First-principles data

DFT-HSE06 predicts that CrTiHf₂N₄ in Imma, No. 74 (ordered Imma structure with 46% unlike-atom pairs) has a magnetic moment of 0.23 Bohr magnetons per atom.
LDA (VWN) gives NiFeSe in P3̄m1, No. 164 a magnetic moment of 0.90 Bohr magnetons per atom.
DFT-HSE06 predicts that Mn₂Na₃AsO₆ in C2/m, No. 12 (using the Na₃Mn₂SbO₆ cell parameters) has a magnetic moment of 0.00 Bohr magnetons per atom.
DFT-r2SCAN gives Sn₅MnV₂Si in C2, No. 5 a magnetic moment of 0.66 Bohr magnetons per atom.
DFT-HSE06 predicts that CoMgC₄N₄Se₄ in I4̄, No. 82 has a magnetic moment of 0.21 Bohr magnetons per atom.
HSEsol gives SrCoPdO6 in P-31m a magnetic moment of 0.11 Bohr magnetons per atom.
vdW-DF-C09 predicts that V2CrS4Se2 in P3m1 has a magnetic moment of 0.15 Bohr magnetons per atom.
BLYP gives CoFeLa₂O₆ in R3̄, No. 148 a magnetic moment of 0.50 Bohr magnetons per atom.
mBEEF predicts that Cr₃TaS₈ in R3̄m, No. 166 (moments aligned ↑↑↓) has a magnetic moment of 0.17 Bohr magnetons per atom.
DFT-PBEsol gives UNCl in P4/nmm, No. 129 a magnetic moment of 0.67 Bohr magnetons per atom.
DFT-HSE06 predicts that VIn₂Cl₅Br in I4mm, No. 107 has a magnetic moment of 0.11 Bohr magnetons per atom.
rSCAN gives Al₂Rh₃Fe in P4/mmm, No. 123 (-2.4% biaxial strain parallel to (001)) a magnetic moment of 0.73 Bohr magnetons per atom.